- GaAlBSb3 (space group Cm): SCAN (remark: doubtful: the gap is so narrow that the bands may be inverted) direction-averaged hole mass mh (harmonic mean) 0.111 mₑ
- MnAu₆Ag₂ (space group C2/m), +1.2% (100) biaxial strain: r2SCAN unit cell dimension a 9.101 Å, cell length b 4.099 Å, c lattice constant 8.860 Å, ρ 15.41 g/cm³, average nearest-neighbour interatomic distance 2.861 Å, minimum first-shell distance around Ag 2.865 Å
- HfMnAu₆ (space group C2/m), +1.2% uniaxial deformation along [010]: PBEsol+DMFT max. long-lived d moment (PM state) 3.876 μB, max. d-shell μ_inst 3.955 μB
- Zr₄RhCo (space group I422): PBEsol density of states within about 0.2 eV of the Fermi energy 1.339 states/eV per atom
- Ga₅Al₂As₅Sb₂ (space group R3m): PET-OMAD-S+D3(BJ) (machine-learned potential) (remark: without LO-TO splitting) top zone-centre optical mode 369 cm⁻¹
- VCu₃ (space group P6₃/mmc): PBEsol (remark: not the ground state) volume 12.0 Å³ per atom
- Zr3Sn (space group Cmcm): PBEsol density of states within about 0.2 eV of the Fermi energy 0.766 states/eV per atom
- KBiHf2O6 (space group R3): HSE06 theoretical energy band gap 4.95 eV
- Pd3Pt2Ni3 (space group R3m), at 16 GPa: PBEsol net magnetic moment μ 0.42 μ_B/atom
- LaPdAl (space group C2/m): HSE06 formation energy per atom -0.89 eV/atom
- Cs2TaOI5 (space group I4mm): WC (remark: doubtful: it includes the strain energy of another functional's geometry) formation energy per atom -1.44 eV/atom
- ScCuSO (space group R3m): HSE06 theoretical energy band gap 2.22 eV
- In₂SnSe (space group Amm2): MACE-MPA-0 (machine-learned potential) bulk modulus 29 GPa
- B1 plutonium monoantimonide, ε_biax = +2.25% in the (001) plane, all other strains zero: r2SCAN density of states within about 0.2 eV of the Fermi energy 1.356 states/eV per atom, mean magnitude of the group velocity on the Fermi surface 1.525 10⁵ m/s, spin polarisation near the Fermi level 97.77 %, largest local spin magnetic moment μ_spin 4.956 μB, strain energy -10.62 meV atom⁻¹, average in-plane stress (σxx + σyy)/2 (tensile > 0) 2.890 GPa; vs measured: unstrained PuSb (Fm-3m): ordered moment 0.63 μB (for Pu)
- HfNb4CN4 (space group R3m): PBEsol formation energy per atom -1.27 eV/atom
- Li2Ga2SiS6 (space group Cc): LMBJ conduction-band effective mass 0.60 mₑ